Simulation summary

Compound & Space group & System & Theory & Result \\
\hline
sphalerite zinc monoselenide & - & uniaxially strained by +1% along [111] & DFT (r2SCAN) & energy relative to the unstrained cell 0.626 meV/atom; uniaxial stress, positive in tension 0.954 GPa \\
carborundum (SiC) & P3m1, No. 156 & (0001) in-plane biaxial strain of +0.75% & GFN1-xTB (tight binding) & energy relative to the unstrained cell 1.861 meV/atom; mean in-plane stress, positive in tension 3.405 GPa \\